DFT results

When GeWO4 in P2_13, #198 (temperature: 600, bands: hse06, carriers: holes, doping: 19) is calculated with phonons at Γ and the response to a field (r2SCAN+U), the polar phonon's effective energy is 27 meV. When beta-As2Te3 in R-3m (temperature: 600, bands: hse06, carriers: electrons, doping: 19) is calculated with phonons at Γ and the response to a field (r2SCAN+rVV10), the polar phonon's effective energy is 19 meV. We ran phonons at Γ and the response to a field (r2SCAN) on KBaBiUO7 in P2_1/m, #11 and found that its polar phonon's effective energy is 42 meV. When Ru2GeSi in P21 (temperature: 600, carriers: holes, doping: 19) is calculated with DFT (r2SCAN), the polar phonon's effective energy is 37 meV and the longitudinal modulus, as AMSET was given it is 337 GPa. When cuprite (Cu2O) (temperature: 300, carriers: electrons, doping: 19) is calculated with DFT (r2SCAN), the polar phonon's effective energy is 49 meV and the longitudinal modulus, as AMSET was given it is 135 GPa. We ran DFT (r2SCAN) on Al2GeO5 in Cmcm (temperature: 300, carriers: holes, doping: 19) and found that its polar phonon's effective energy is 81 meV and its longitudinal modulus, as AMSET was given it is 362 GPa. When Ca6Sn2NF in Fm-3m, #225 (temperature: 600, carriers: holes, doping: 19) is calculated with DFT (r2SCAN), the polar phonon's effective energy is 25 meV and the longitudinal modulus, as AMSET was given it is 108 GPa. We ran phonons at Γ and the response to a field (r2SCAN+rVV10) on LiMgSb in P4/nmm, #129 (temperature: 900, bands: hse06, carriers: holes, doping: 19) and found that its polar phonon's effective energy is 23 meV. We ran phonons at Γ and the response to a field (r2SCAN) on ThAl4C4 in I4/m (temperature: 900, bands: hse06, carriers: electrons, doping: 19) and found that its polar phonon's effective energy is 35 meV. When rhombohedral GeSb2Te4 (temperature: 600, bands: hse06, carriers: holes, doping: 19) is calculated with phonons at Γ and the response to a field (r2SCAN+rVV10), the polar phonon's effective energy is 17 meV. We ran phonons at Γ and the response to a field (r2SCAN) on TlRh5S8 in C2/m, #12 (temperature: 600, bands: hse06, carriers: holes, doping: 19) and found that its polar phonon's effective energy is 6 meV. When Tl3InTeSe3 in Cm, #8 (temperature: 600, bands: hse06, carriers: electrons, doping: 19) is calculated with phonons at Γ and the response to a field (r2SCAN+rVV10), the polar phonon's effective energy is 11 meV.